{"compound": "CeCu2Si2", "system": "(100) thin film, ~8 Å thick, outermost Ce replaced by La", "method": "LDA+U", "electronic density of states near the Fermi level (within about 0.2 eV) [states/eV per atom]": 1.089}
{"compound": "Co4Ni", "space_group": "Immm", "method": "LDA (VWN)", "electronic density of states near the Fermi level (within about 0.2 eV) [states/eV per atom]": 1.115, "spin polarization around the Fermi energy [%]": -70.42, "largest local spin magnetic moment μ_spin [μ_B]": 1.630}
{"compound": "Ni5Ga2Sb", "space_group": "I4/mmm", "system": "(100) surface, 3.7 Å film", "method": "DFT-HSE06", "remark": "doubtful: the average over energy may be far from the value at the Fermi level itself, and can even change the other way", "electronic density of states near the Fermi level (within about 0.2 eV) [states/eV per atom]": 0.344}
{"compound": "tetragonal Ni8Ti", "space_group": "I4/mmm", "method": "DFT-PBEsol", "electronic density of states near the Fermi level (within about 0.2 eV) [states/eV per atom]": 1.204, "spin polarization around the Fermi energy [%]": -45.06, "G_VRH [GPa]": 98.46, "E_VRH [GPa]": 257.5, "elastic constant C11 [GPa]": 382.4, "elastic constant C12 [GPa]": 101.2}
{"compound": "Ni3Al2", "space_group": "Fdd2", "system": "(100) surface, 4.2 Å film", "method": "DFT-HSE06", "electronic density of states near the Fermi level (within about 0.2 eV) [states/eV per atom]": 0.513}
{"compound": "orthorhombic Pt3W", "space_group": "Pmmn", "method": "AM05", "electronic density of states near the Fermi level (within about 0.2 eV) [states/eV per atom]": 0.624}
{"compound": "MnSbTe", "space_group": "P21/c", "system": "(001) surface, 8.9 Å film", "method": "DFT-PBEsol", "remark": "doubtful", "electronic density of states near the Fermi level (within about 0.2 eV) [states/eV per atom]": 0.528, "spin polarization around the Fermi energy [%]": 4.04, "largest local spin magnetic moment μ_spin [μ_B]": 3.155}
{"compound": "NiPdSn", "system": "(010) thin film, approximately 9 Å thick, indexed in the ordered unit cell, with Au on the outermost Pd sites", "method": "DFT-HSE06", "electronic density of states near the Fermi level (within about 0.2 eV) [states/eV per atom]": 0.315}
{"compound": "tetragonal AgRh2Si", "space_group": "P4/mmm", "system": "(110) slab, 4.0 Å thick", "method": "r²SCAN+SOC", "electronic density of states near the Fermi level (within about 0.2 eV) [states/eV per atom]": 0.857}
{"compound": "Ta2W9Mo", "system": "(10-10) film, about 8 Å thick ({211} on the underlying cubic axes), with Re for the outermost W", "method": "DFT-r2SCAN", "electronic density of states near the Fermi level (within about 0.2 eV) [states/eV per atom]": 0.786}
{"compound": "hexagonal GeHfTi", "space_group": "P-62m", "system": "(10-10) slab, 6.1 Å thick", "method": "DFT-r2SCAN", "electronic density of states near the Fermi level (within about 0.2 eV) [states/eV per atom]": 1.381}
{"compound": "rhombohedral Mo2V2W", "space_group": "R-3m", "system": "(0001) slab, 8.9 Å thick", "method": "DFT-HSE06", "electronic density of states near the Fermi level (within about 0.2 eV) [states/eV per atom]": 0.735}